Calculated properties

Q: What does DFT-r2SCAN give for near-interface Sn_Ga plus H in an a-Al2O3/a-InGaZnO4 stack (6.9 Å into the a-InGaZnO4 from interface 1) (remark: one site in one model; includes a wider rearrangement of the stack; not checked against measurements)?
A: The passivation reaction energy at the midgap Fermi level of amorphous InGaZnO4, chemical potential set by H2 molecules (negative if exothermic) is -1.95 eV.